{"formula": "hexagonal Mg2Si", "sg": "P-62m", "xc": "DFT-PBEsol", "intrinsic resistivity at 300 K [μΩ·cm]": 36.4}
{"formula": "tetragonal BCaPt3", "sg": "P4mm", "xc": "AM05", "near-Fermi-level density of states (DOS, window half-width ≈ 0.2 eV) [states/eV per atom]": 0.331}
{"formula": "tetragonal C3GeSi4", "sg": "I-42m", "xc": "DFT-HSE06", "atomic volume [A^3/atom]": 12.5}
{"formula": "rhombohedral Bi4Ir4Se3Te", "sg": "R3", "xc": "DFT-PBEsol", "remark": "doubtful", "direction-averaged optical dielectric constant": 25.89, "static refractive index n(0) averaged over directions": 5.088}